Computed values

## OH-covered amorphous SiO2 (4.1 nm⁻²), etch step (*O)2SiF(OH) + HF(g) + H2O(g) → (*O)2SiF2 + H2O(g) + H2O(g) (HF replacing OH, with H2O as the proton's relay), at a site where one Si atom starts bonded to F at 1.59, O at 1.59, O at 1.61, O at 1.63 Å, 1.45 nm² cell
ωB97M-V//r2SCAN+rVV10 with a CCSD(T) cluster correction results
remark: not checked against measurements; one patch of a glass that a learned potential made; one site of one small amorphous model; the reference surface relaxed to a lower form; the surface is metastable, as it has a lower form
co-adsorption energy of both molecules before reaction (negative if bound): -1.16 eV
reaction energy (from the separated reactants to the separated products): -0.28 eV

## reaction CH2CNCH* + O* → CH2CNC* + OH* on the Ir(111) surface
RPBE//rev-vdW-DF2 results
remark: not checked against measurements
reaction energy (each species adsorbed separately): 0.49 eV